Computed values

Formula	Space group	Functional	Result
BeCd₃Te₃Se	R3m	BEEF-vdW	CBM effective mass 0.09 mₑ
SrAgSn	Imm2	PET-OMAD-S (machine-learned potential)	ΔH_f -0.56 eV atom⁻¹
Sc₇InN₈	Cmmm	PET-OMat-S (machine-learned potential)	K_0 189 GPa
Ti₂MoNi	Fm3̄m	LDA	near-Fermi-level density of states (DOS, window half-width ≈ 0.2 eV) 0.537 states/eV per atom; mean magnitude of the group velocity on the Fermi surface 3.539 10⁵ m/s